{"compound": "arsenopyrite-type FeAsTe", "system": "-3% uniaxial strain along [010]", "method": "HSE06", "computed band gap [eV]": 1.66}